Calculated properties

When the reaction OH* + PhSH → SPh* + H2O (PhSH = benzenethiol) on SiOCH model surface of methylated a-SiO2 (2.8 Si-CH3/nm², 1.4 OH/nm²) (1.45 nm² supercell) is calculated with r²SCAN+rVV10 (remark: this method missed its lab check on barriers; one patch of a glass that a learned potential made; the slab may have a lower form), the activation energy from the adsorbed state is 1.81 eV and the transition-state energy relative to the separated reactants is 1.00 eV. When the reaction Ge-H* + BuSH → Ge-SBu* + H2 (BuSH = butanethiol) on dimerized (100) face of Si0.5Ge0.5 (2×1 reconstruction, every dimer atom singly H-terminated) (1.22 nm² supercell) is calculated with r²SCAN+rVV10 (remark: this method missed its lab check on barriers; one random arrangement of the alloy), the activation energy from the adsorbed state is 1.70 eV and the transition-state energy relative to the separated reactants is 1.31 eV. When the reaction Si3H8(g) + H* → SiH3* + Si2H6(g) (exchange with a surface group; the molecule's Si atom gives one of its own H atoms to the leaving group, and takes the surface's) at a surface Si atom on H-covered Si(001)-2×1, strained by +1.5% in its plane (2.44 nm² cell) is calculated with RPBE//r²SCAN+rVV10 (remark: not checked against measurements; the saddle covers only part of the step), the activation barrier relative to the adsorbed state is 1.66 eV, the transition-state energy relative to the separated reactants is 2.08 eV, the Eb,rev referenced to the adsorbed products is 1.86 eV and the overall barrier height, largest energy difference between any state and a later, higher one, counting desorption is 2.08 eV. When the reaction N-H* + APTES → N-Si(OEt)2(C3H8N)* + EtOH (APTES = (3-aminopropyl)triethoxysilane) on amorphous Si3N4 with 4.3 NH2 and 4.3 NH per nm² (1.16 nm² cell) is calculated with optB88-vdW//r²SCAN+rVV10 (remark: r2SCAN+rVV10 missed its lab check on barriers; a higher saddle may lie on the way; crowded by its periodic images; its edge-sharing tetrahedra may be unusually reactive; one patch of a glass that a learned potential made; the slab has a lower form), the activation energy from the adsorbed state is 1.50 eV. When the reaction O-H* + HfCl4 → O-HfCl3* + HCl on surface-hydroxylated (-111)-oriented monoclinic HfO2 carrying 2.3 terminally bound and 2.3 bridged OH per nm² (1.31 nm² supercell) is calculated with HSE06-D3(BJ)//r²SCAN+rVV10 (remark: r2SCAN+rVV10 missed its lab check on barriers; the saddle may be that of another motion), the activation energy from the adsorbed state is 0.58 eV, the transition-state energy relative to the separated reactants is -2.66 eV and the largest step barrier relative to a minimum on the path is 0.65 eV.